r2SCAN-D4//PBE0-D3(BJ) run on gas-phase reaction SiF3(OEt) → SiHF3 + MeCHO (remark: not checked against measurements) finished: one-step enthalpic barrier at 298 K = 288.2 kJ mol⁻¹
r2SCAN-D4//PBE0-D3(BJ) run on gas-phase reaction As(OEt)3 + HF → AsF(OEt)2 + EtOH (remark: not checked against measurements; the barrier from the reactants' complex may be much higher) finished: single-step enthalpy of the transition state relative to separated reactants at 298 K = 30.9 kJ mol⁻¹
ωB97M-V//ωB97X-D3(BJ) run on gas-phase ligand exchange Cu(acac)2 + SiH2Cl2 → CuH(acac) + SiHCl2OC(CH3)(CHC(CH3)(O)), acac: acetylacetonate (remark: not checked against measurements; the saddle lies below the separated products) finished: enthalpy of activation at 298 K (doublet pathway, from separated reactants) = 44.8 kJ mol⁻¹
ωB97M(2)//PBE0-D3(BJ) run on gas-phase reaction CoCp(chd) + H2 → CoH(chd) + CpH, chd: 1,3-cyclohexadiene (remark: not checked against measurements; the saddle lies below the separated products; the products need a change of spin; oxidative addition wasn't searched) finished: single-step enthalpy of the transition state relative to separated reactants at 298 K = 200.7 kJ mol⁻¹
r2SCAN-D4//PBE0-D3(BJ) run on gas-phase reaction GaMe2(OiPr) → GaHMe2 + Me2CO (remark: not checked against measurements; the saddle lies below the separated products) finished: one-step enthalpic barrier at 298 K = 101.0 kJ mol⁻¹
PBE0-D3(BJ) run on gas-phase reaction MoO(OtBu)4 → MoO(OH)(OtBu)3 + Me2C=CH2 (remark: not checked against measurements) finished: one-step enthalpic barrier at 298 K = 177.6 kJ mol⁻¹, activation entropy ΔS‡ at T = 298 K and p = 1 bar for a single step = 15 J/(mol K)
PW6B95-D3(BJ)//ωB97X-D3(BJ) run on gas-phase reaction MoH2Cp2 + Si(NH2)4 → MoH2(NHSi(NH2)3)Cp + CpH, second reactant: a molecular model of an amino group; surface modeled: silicon nitride (remark: not checked against measurements; another of the model's groups binds in the highest saddle, which may lie too low) finished: H(TS) − H(separated reactants) at 298 K on the singlet (S = 0) surface = 167.1 kJ mol⁻¹
PBE0-D3(BJ) run on gas-phase reaction GaH2Me → GaH + CH4 (remark: not checked against measurements) finished: one-step enthalpic barrier at 298 K = 255.9 kJ mol⁻¹, activation entropy ΔS‡ at T = 298 K and p = 1 bar for a single step = 12 J/(mol K)
RPBE//PBE0-D3(BJ) run on the gas-phase reaction Al(CH3)F2 → AlF + CH3F (remark: the same calculation in ωB97M-V missed its lab check on main-group barriers) finished: enthalpy barrier at 298 K for one step = 385.2 kJ mol⁻¹
PBE0-D3(BJ)//ωB97X-D3(BJ) run on gas-phase reaction Ru(EtCp)(dmpd) + Si(OH)4 → Ru(OSi(OH)3)(EtCp) + Hdmpd, second reactant: a molecular model of a silanol, in a model with no Si-H; surface modeled: silica; Hdmpd: 2,4-dimethyl-1,3-pentadiene, dmpd: 2,4-dimethylpentadienyl (remark: not checked against measurements; the saddle lies below the separated products; part of the path wasn't followed, so the barrier may be higher) finished: H(TS) − H(separated reactants) at 298 K on the singlet (S = 0) surface = 59.3 kJ mol⁻¹
CCSD(T)//ωB97X-D3(BJ) run on gas-phase ligand exchange SiH3N(CH3)2 + Al(CH3)3 → SiH3CH3 + Al(N(CH3)2)(CH3)2 (remark: not checked against measurements) finished: H(TS) − H(separated reactants) at 298 K on the singlet (S = 0) surface = 6.4 kJ mol⁻¹
PBE0-D3(BJ)//ωB97X-D3(BJ) run on metathesis reaction IrF₆ + TiCl₄ → IrClF₅ + TiCl₃F in the gas phase (remark: not checked against measurements; strong spin-orbit coupling is left out) finished: 298 K activation enthalpy along the spin-quartet route from the free reactants = 98.4 kJ mol⁻¹